Simulation summary

optB88-vdW//rev-vdW-DF2 predicts that Mo(PhEt)2 adsorbed on Mo(111) (PhEt: ethylbenzene) (remark: the same calculation in rev-vdW-DF2 missed its lab check on binding energies; some starts fell apart, so it may be short-lived) has a ΔG_ads (harmonic approximation, 200 °C, 10 Pa) of -0.90 eV, a ΔG_ads (harmonic approximation, 300 °C, 10 Pa) of -0.62 eV and a ΔG_ads (harmonic approximation, 400 °C, 10 Pa) of -0.34 eV.